Calculated properties

amorphous InGaZnO4, O atom (neighbours Ga at 1.85 Å (which has 4 O), Ga at 1.90 Å (4 O), In at 2.20 Å (4 O); 2.97 Å from the defect) at an O vacancy (charge +1; the missing O was bonded to 1 In and 3 Zn; nearest metals Zn at 1.9 Å, Zn at 2.0 Å, In at 2.2 Å, Zn at 2.4 Å and Ga at 3.4 Å) by r²SCAN (remark: a learned potential made the glass; it may ionize in a larger cell; this form is never the stable one in HSE06) -> s contribution to the local spin moment in the PAW sphere 0.011 electrons, p spin population ρ$_{p}$ inside the atom's PAW sphere 0.051 electrons
amorphous oxide of Ga and Zn in the atomic ratio 1:1, Ga atom (neighbours O at 1.83, 1.93, 1.98, 2.13 and 2.16 Å; nearest metal Ga at 2.99 Å; 3.9 Å from the defect) at an O vacancy (charge +1; the missing O was bonded to 2 Ga and 2 Zn; nearest metals Ga at 1.8 Å, Ga at 1.8 Å, Zn at 2.3 Å, Zn at 2.4 Å and Zn at 3.5 Å) by LAK on r2SCAN geometries (remark: a learned potential made the glass; this form is never the stable one in HSE06) -> s contribution to the local spin moment in the PAW sphere 0.006 electrons, p spin population ρ$_{p}$ inside the atom's PAW sphere 0.004 electrons, net spin of d character in the atom's projector augmented-wave sphere 0.000 electrons
amorphous oxide of Ga and Zn in the atomic ratio 2:1, Zn atom (neighbours O at 1.90, 1.94, 1.99 and 2.03 Å; nearest metal Ga at 3.04 Å; 2.77 Å from the defect) at interstitial H (charge 0; as H on metal; nearest metals Zn at 1.7 Å, Zn at 2.8 Å, Ga at 3.2 Å, Ga at 3.3 Å and Ga at 3.4 Å) by r²SCAN (remark: a learned potential made the glass; this form is never the stable one in HSE06) -> s contribution to the local spin moment in the PAW sphere -0.003 electrons, p spin population ρ$_{p}$ inside the atom's PAW sphere -0.003 electrons, net spin of d character in the atom's projector augmented-wave sphere 0.003 electrons
amorphous In-Zn oxide (In:Zn = 1:2), In atom (neighbours O at 2.12, 2.13, 2.13, 2.15 and 2.16 Å; nearest metal Zn at 2.93 Å; 2.58 Å from the defect) at an O vacancy (charge +1; the missing O was bonded to 2 In and 2 Zn; nearest metals Zn at 2.1 Å, Zn at 2.2 Å, In at 2.3 Å, In at 2.6 Å and Zn at 3.3 Å) by r²SCAN (remark: a learned potential made the glass; it may ionize in a larger cell; this form is never the stable one in HSE06) -> s contribution to the local spin moment in the PAW sphere 0.002 electrons, p spin population ρ$_{p}$ inside the atom's PAW sphere 0.001 electrons, net spin of d character in the atom's projector augmented-wave sphere 0.000 electrons
amorphous 1:1:2 indium-gallium-zinc oxide, O atom (neighbours Zn at 2.01 Å (which has 4 O), In at 2.08 Å (4 O), In at 2.19 Å (6 O), In at 2.20 Å (6 O); 4.0 Å from the defect) at an O vacancy holding one H (charge 0; as H on metal; the missing O was bonded to 1 In and 2 Zn; nearest metals Zn at 1.8 Å, Zn at 2.2 Å, Zn at 2.8 Å, In at 3.0 Å and Zn at 3.3 Å) by HSE06 on r2SCAN geometries (remark: a learned potential made the glass; it may ionize in a larger cell; this form is never the stable one in HSE06) -> s contribution to the local spin moment in the PAW sphere 0.010 electrons, p spin population ρ$_{p}$ inside the atom's PAW sphere 0.053 electrons
amorphous Ga$_{2}$O$_{3}$, Ga atom (neighbours O at 1.82, 1.83, 1.86 and 1.89 Å; nearest metal Ga at 2.96 Å; 2.49 Å from the defect) at interstitial H (charge 0; as H on metal; nearest metals Ga at 1.8 Å, Ga at 2.5 Å, Ga at 2.5 Å, Ga at 2.8 Å and Ga at 3.0 Å) by HSE06 on r2SCAN geometries (remark: a learned potential made the glass; this form is never the stable one in HSE06) -> s contribution to the local spin moment in the PAW sphere -0.004 electrons, p spin population ρ$_{p}$ inside the atom's PAW sphere -0.006 electrons, net spin of d character in the atom's projector augmented-wave sphere 0.000 electrons
amorphous 1:3:6 indium-gallium-zinc oxide, O atom (neighbours Ga at 1.88 Å (which has 4 O), Ga at 1.89 Å (4 O), Ga at 2.30 Å (4 O); 5.26 Å from the defect) at an O vacancy holding one H (charge 0; as H on metal; the missing O was bonded to 1 Ga and 3 Zn; nearest metals Zn at 1.5 Å, Ga at 2.1 Å, Zn at 2.6 Å, Zn at 3.1 Å and Ga at 3.2 Å) by LAK on r2SCAN geometries (remark: a learned potential made the glass; this form is never the stable one in HSE06) -> s contribution to the local spin moment in the PAW sphere 0.009 electrons, p spin population ρ$_{p}$ inside the atom's PAW sphere 0.087 electrons
amorphous 2:1:1 indium-gallium-zinc oxide, Zn atom (neighbours O at 1.87, 1.93, 1.96 and 1.99 Å; nearest metal In at 3.05 Å; 3.72 Å from the defect) at interstitial H (charge 0; as H on metal; nearest metals Zn at 1.7 Å, In at 2.1 Å, Zn at 2.6 Å, In at 2.8 Å and In at 3.0 Å) by r²SCAN (remark: a learned potential made the glass; the structure isn't a minimum in HSE06; this form is never the stable one in HSE06) -> s contribution to the local spin moment in the PAW sphere -0.002 electrons, p spin population ρ$_{p}$ inside the atom's PAW sphere 0.000 electrons, net spin of d character in the atom's projector augmented-wave sphere 0.012 electrons